Calculated properties

With rev-vdW-DF2, we obtain for O6S2Sn in P-3m1, No. 164 a ΔH_f of -1.30 eV per atom.
Calculations on GdLiS2 in R-3m with GGA-PBEsol yield a ΔH_f of -1.88 eV per atom.